DFT results

1. tetragonal AuGaTe₂ (I-42d, tetragonal): PBEsol elastic constant C44 27.71 GPa, highest zone-centre vibration of the computed cell 199.0 cm⁻¹, Poisson's ratio (Hill average) 0.334, longitudinal speed of sound in a polycrystal 3.350 km/s, transverse speed of sound in a polycrystal 1.673 km/s, elastic Debye temperature 180.9 K
2. hexagonal Pt₂Ni₁₂Si₇ (P-6, hexagonal): SevenNet-l3i5 (machine-learned potential) elastic constant C44 73.36 GPa, Poisson's ratio (Hill average) 0.387
3. tetragonal TaIr₄Al₅ (P4/mmm, tetragonal): PET-OMat-S (machine-learned potential) elastic constant C44 124.1 GPa, Poisson's ratio (Hill average) 0.281, longitudinal speed of sound in a polycrystal 5.272 km/s, transverse speed of sound in a polycrystal 2.912 km/s, elastic Debye temperature 397.8 K
4. trigonal Hf₂C (P-3m1, trigonal): PET-OMat-S (machine-learned potential) elastic constant C44 14.59 GPa, Poisson's ratio (Hill average) 0.347, longitudinal speed of sound in a polycrystal 4.119 km/s, transverse speed of sound in a polycrystal 1.994 km/s, elastic Debye temperature 261.7 K
5. CaCu4Zn2 (I4/mmm): PET-OMat-S (machine-learned potential) elastic constant C44 23.39 GPa, Poisson's ratio (Hill average) 0.341, longitudinal speed of sound in a polycrystal 4.313 km/s, transverse speed of sound in a polycrystal 2.118 km/s, elastic Debye temperature 286.9 K
6. rhombohedral YMn₂Si (R3m, rhombohedral): MACE-MPA-0 (machine-learned potential) elastic constant C44 54.85 GPa, Poisson's ratio (Hill average) 0.264, longitudinal speed of sound in a polycrystal 5.752 km/s, transverse speed of sound in a polycrystal 3.258 km/s, elastic Debye temperature 417.9 K
7. hexagonal Ca₆AuSb₂ (P-62m, hexagonal): PBEsol elastic constant C44 29.71 GPa, Poisson's ratio (Hill average) 0.241, longitudinal speed of sound in a polycrystal 4.137 km/s, transverse speed of sound in a polycrystal 2.417 km/s, elastic Debye temperature 258.3 K
8. tetragonal Ti₂TaGe₂ (P4/mbm, tetragonal): PET-OMat-S (machine-learned potential) elastic constant C44 97.71 GPa, Poisson's ratio (Hill average) 0.248, longitudinal speed of sound in a polycrystal 5.602 km/s, transverse speed of sound in a polycrystal 3.242 km/s, elastic Debye temperature 422.7 K
9. ZrCoHg (P-62m): MACE-MPA-0 (machine-learned potential) elastic constant C44 66.12 GPa, highest zone-centre vibration of the computed cell 212.7 cm⁻¹, Poisson's ratio (Hill average) 0.391
10. ScFe6Ge4 (R-3m): PET-OMat-S (machine-learned potential) (remark: not the ground state) elastic constant C44 39.12 GPa, Poisson's ratio (Hill average) 0.292, longitudinal speed of sound in a polycrystal 5.274 km/s, transverse speed of sound in a polycrystal 2.859 km/s, elastic Debye temperature 399.3 K
11. trigonal Sn₃S₅Se (P31m, trigonal): SevenNet-l3i5+D3(BJ) (machine-learned potential) elastic constant C44 9.08 GPa, Poisson's ratio (Hill average) 0.267
12. tetragonal TiCo₈ (I4/mmm, tetragonal): EAM (force field) elastic constant C44 91.82 GPa, highest zone-centre vibration of the computed cell 310.2 cm⁻¹, Poisson's ratio (Hill average) 0.345, longitudinal speed of sound in a polycrystal 5.464 km/s, transverse speed of sound in a polycrystal 2.656 km/s, elastic Debye temperature 390.1 K